{"formula": "InSiTe₃", "sg": "P3̄1m, trigonal", "case": "two-dimensional (2D) nanosheet, 2-layer slab", "xc": "HSE06+D3", "electron effective mass m* [mₑ]": 0.29}